Calculated properties

Task: estimate the LAK on r2SCAN geometries result for an O atom (bonded to 2 Ga and 2 Zn; 2.62 Å from the defect) at an O vacancy (charge +2; the missing O was bonded to 2 Ga and 1 Zn; nearest metals Ga at 1.6 Å, Ga at 2.0 Å, Zn at 2.0 Å, Zn at 3.0 Å and Zn at 3.4 Å) in amorphous Ga-Zn oxide (Ga:Zn = 1:1) (remark: such values missed their lab check; a learned potential made the glass; includes a lasting rearrangement of the glass).
Answer: ¹⁷O quadrupolar coupling constant C_Q -3.83 MHz

Task: estimate the HSE06 on r2SCAN geometries result for an O atom (bonded to 2 In and 1 Ga; 2.71 Å from the defect) at an O vacancy holding two H (charge +2; as one H on metal and a hydroxyl; the missing O was bonded to 4 In; nearest metals In at 2.1 Å, In at 2.3 Å, In at 2.5 Å, In at 2.6 Å and Ga at 3.3 Å) in amorphous In-Ga-Zn oxide (In:Ga:Zn = 4:1:1) (remark: such values missed their lab check; a learned potential made the glass).
Answer: ¹⁷O quadrupolar coupling constant C_Q 5.14 MHz

Q: What does LAK on r2SCAN geometries give for an O atom (bonded to 4 In at 2.09 to 2.27 Å) (the higher in coupling of 2 such) in amorphous In2O3 (a-In2O3) (sample 7, generated by quenching, no defect introduced) (remark: such values missed their lab check; a learned potential made the glass)?
A: The ¹⁷O quadrupolar coupling constant C_Q is 3.95 MHz.

Q: What does r2SCAN with semicore states give for an O atom (bonded to 2 In and 2 Ga at 1.94 to 2.36 Å) in amorphous In-Ga oxide (In:Ga = 2:1) (defect-free, quenched sample 4) (remark: such values missed their lab check; a learned potential made the glass; the sign means little, as η is near 1)?
A: The ¹⁷O quadrupolar coupling constant C_Q is 2.67 MHz.

Q: What does r2SCAN meta-GGA give for an O atom (bonded to 3 In; 3.33 Å from the defect) at an O vacancy holding one H (charge -1; as H on metal; the missing O was bonded to 2 In, 1 Ga and 1 Zn; nearest metals In at 1.7 Å, Ga at 2.0 Å, In at 2.4 Å, Zn at 2.7 Å and Zn at 3.4 Å) in amorphous InGaZnO4 with a low mass density of 4.75 g cm⁻³ (remark: such values missed their lab check; a learned potential made the glass; it may ionize in a larger cell; metals trap two of the electrons, and in HSE06 such forms are almost never as stable as charge +1)?
A: The ¹⁷O quadrupolar coupling constant C_Q is 5.47 MHz and the electric field gradient asymmetry parameter is 0.64.

Q: What does r2SCAN with semicore states give for an O atom (bonded to 2 Ga and 1 Zn at 1.85 to 1.95 Å) in amorphous In-Ga-Zn-O (In:Ga:Zn = 1:2:1) (sample 5, generated by quenching, no defect introduced) (remark: such values missed their lab check; a learned potential made the glass)?
A: The ¹⁷O quadrupolar coupling constant C_Q is 5.34 MHz.

Q: What does LAK on r2SCAN geometries give for an O atom (bonded to 3 Ga; 3.18 Å from the defect) at an O vacancy (charge 0; the missing O was bonded to 3 Ga; nearest metals Ga at 1.5 Å, Ga at 1.6 Å, Ga at 2.1 Å, Ga at 3.2 Å and Ga at 3.4 Å) in amorphous Ga2O3 (a-Ga2O3) (remark: such values missed their lab check; a learned potential made the glass)?
A: The ¹⁷O quadrupolar coupling constant C_Q is 6.44 MHz.

Task: estimate the LAK on r2SCAN geometries result for an O atom (bonded to 3 Ga; 3.43 Å from the defect) at interstitial H (charge +1; as a hydroxyl; nearest metals Ga at 2.6 Å, Ga at 2.6 Å, Ga at 2.7 Å, Ga at 3.1 Å and In at 3.3 Å) in amorphous InGaO_x (In/Ga = 1/2) (remark: such values missed their lab check; a learned potential made the glass; includes a lasting rearrangement of the glass).
Answer: ¹⁷O quadrupolar coupling constant C_Q 5.62 MHz

Task: estimate the r2SCAN meta-GGA result for an O atom (bonded to 4 In; 2.90 Å from the defect) at interstitial H (charge -1; as H on metal; nearest metals Zn at 1.7 Å, In at 1.8 Å, Zn at 2.7 Å, Zn at 2.8 Å and Zn at 3.0 Å) in amorphous In-Ga-Zn-O (In:Ga:Zn = 2:1:3) (remark: such values missed their lab check; a learned potential made the glass; usually not the lowest form at this charge; includes a lasting rearrangement of the glass).
Answer: ¹⁷O quadrupolar coupling constant C_Q 1.85 MHz and electric field gradient asymmetry parameter 0.72

Task: estimate the LAK on r2SCAN geometries result for an O atom (bonded to 1 In, 1 Ga and 1 Zn; 2.98 Å from the defect) at an O vacancy with one H 2.7 Å away (charge -1; as H on metal; the missing O was bonded to 2 In and 2 Zn; the metals nearest to the vacant site are In at 1.7 Å, Zn at 1.9 Å, In at 2.0 Å, Zn at 2.7 Å and Ga at 3.6 Å) in amorphous In-Ga-Zn-O (In:Ga:Zn = 5:1:6) (remark: such values missed their lab check; a learned potential made the glass; it may ionize in a larger cell; metals trap two of the electrons, and in HSE06 such forms are almost never as stable as charge +1).
Answer: ¹⁷O quadrupolar coupling constant C_Q 4.22 MHz

Task: estimate the HSE06 on r2SCAN geometries result for an O atom (bonded to 2 In and 2 Ga; 2.89 Å from the defect) at interstitial H (charge +1; as a hydroxyl; nearest metals Ga at 2.4 Å, Ga at 2.5 Å, In at 2.7 Å, Ga at 2.9 Å and Ga at 3.0 Å) in amorphous In-Ga-Zn-O (In:Ga:Zn = 2:3:1) (remark: such values missed their lab check; a learned potential made the glass).
Answer: ¹⁷O quadrupolar coupling constant C_Q 3.22 MHz

Q: What does r2SCAN meta-GGA give for an O atom (bonded to 4 In; 2.43 Å from the defect) at an O vacancy (charge +2; the missing O was bonded to 2 In and 2 Zn; nearest metals Zn at 2.4 Å, In at 2.6 Å, Zn at 2.6 Å, In at 2.7 Å and In at 3.3 Å) in amorphous In-Ga-Zn oxide (In:Ga:Zn = 5:1:3) (remark: such values missed their lab check; a learned potential made the glass; includes a lasting rearrangement of the glass)?
A: The ¹⁷O quadrupolar coupling constant C_Q is -3.19 MHz and the electric field gradient asymmetry parameter is 0.64.